First-principles data

Formula & Space group & Theory & Result \\
\hline
CeRu4P12 & Im-3 & DFT (r2SCAN) & shear modulus 119 GPa; Young's modulus 292 GPa \\
ordered V$_2$In$_{0.5}$Ga$_{0.5}$C & P$\bar{6}$m2 & DFT (r2SCAN) & volume 12.5 Å³ per atom \\